cubic TiTa4Re11 in Pm-3m, #221
functional: r2SCAN
volume: 15.5 Å^3/atom

triclinic CuHg8Zn7O16 in P-1, #2
functional: r2SCANh
volume: 13.1 Å^3/atom